HSE06 predicts that interstitial O in zinc-blende ZnS [F-43m] has a distance from the O atom to its nearest neighbour, S (charge +1) of 1.55 Å, a distance from the O atom to its nearest neighbour, S (charge 0) of 1.60 Å and a distance from the O atom to its nearest neighbour, Zn (charge -2) of 1.98 Å.